First-principles data

Within SevenNet-0 (machine-learned potential), Mg6Zn2N (P4/mmm) (remark: without LO-TO splitting) is found to have a top optical phonon of 358 cm⁻¹. As2SO (P-1) was studied in rVV10, where its mean distance from O to its 2 nearest neighbours equals 1.876 Å. Within GGA-PBEsol, ZrPtPb (F-43m) is found to have a volume of 22.1 Å³ per atom. TiCoNiAl (Pmmm) was studied in r²SCAN, where its energy of formation equals -0.48 eV per atom. Within r²SCAN, CsZnAs (C2/m) (4 GPa) is found to have a longest distance from As to its first shell of neighbours of 2.551 Å and a change in volume of -14.02 %. WMoO4 (R3m) was studied in r2SCAN+rVV10, where its volume equals 11.2 Å³ per atom. Within GGA-PBEsol, WSi3O8 (Immm) (remark: without LO-TO splitting) is found to have a top optical phonon of 904 cm⁻¹. Within r2SCAN+rVV10, NbCoGa2 (P4/mmm) (-1% uniaxial strain along [100]) is found to have a net moment of 0.15 μB per atom. Hg3BeSeTe3 (Pmm2) was studied in r2SCAN-L, where its energy of formation equals -0.19 eV per atom. Within EV93, BaMgPH (P63mc) (-1% (0001) biaxial strain) is found to have a calculated band gap of 1.62 eV. Within TM, TiV4W (F-43m) (+2% biaxial strain parallel to (001), zero out-of-plane strain) is found to have a density of states within about 0.2 eV of the Fermi level of 1.631 states/eV per atom, an energy relative to the unstrained cell of 13.55 meV/atom and a mean in-plane stress, positive in tension of 7.332 GPa. Within r²SCAN, Ag2ZnTiS2Te2 (Fmm2) is found to have a density of 5.201 g/cm³, a mean distance to the nearest neighbour of 2.446 Å, a lattice constant a of 8.061 Å, a lattice constant b of 8.508 Å, a lattice constant c of 12.07 Å and a mean distance from the Ti site to its 4 nearest neighbours of 2.460 Å.